DFT results

crystal  space group  method  remark  ratio of bulk to shear moduli (K/G)  speed of longitudinal sound waves [km/s]  transverse wave speed c_T [km/s]  mean sound velocity v_m [km/s]  Debye temp. [K]  minimum lattice thermal conductivity [W/m·K]
BaSrAs2  Cm  r2SCAN+rVV10  -  1.87  3.67  2.05  2.28  217  0.44
IrCoMg2La6  I4/m  r2SCAN meta-GGA  metallic, and in good metals electrons carry most of the heat  3.78  3.15  1.39  1.57  145  0.32
Bi2SnZn  I-42d  r2SCAN+rVV10  metallic, and in good metals electrons carry most of the heat  2.20  3.04  1.62  1.81  166  0.33
ZnIr2Mn  Fm-3m  r2SCAN meta-GGA  metallic, and in good metals electrons carry most of the heat  2.17  4.93  2.63  2.94  367  1.0
La8P3Se4S  R-3m  r2SCAN+rVV10  metallic, and in good metals electrons carry most of the heat  1.79  4.80  2.72  3.02  298  0.62
Au2Pd5Te  I4/mmm  r2SCAN meta-GGA  metallic, and in good metals electrons carry most of the heat  5.70  3.82  1.44  1.64  192  0.58
Mg3Ba2Ge4  C2/m  r2SCAN meta-GGA  metallic, and in good metals electrons carry most of the heat  1.35  4.49  2.74  3.03  307  0.64
ordered BaTe0.25S0.75  Cmmm  r2SCAN+rVV10  -  1.75  4.02  2.29  2.55  231  0.45
Ni(NH3)2C2O4  C2/c  r2SCAN+U+rVV10  -  3.78  4.33  1.91  2.16  300  0.99
Cu3Ba2O5  Cmmm  r2SCAN meta-GGA  -  2.10  5.33  2.88  3.21  388  1.0
ZrHSeCl  R3m  r2SCAN+rVV10  -  1.62  4.07  2.37  2.63  299  0.71
TiFeSr3O7  I4mm  r2SCAN+U  metallic, and in good metals electrons carry most of the heat  1.71  7.06  4.05  4.50  574  1.5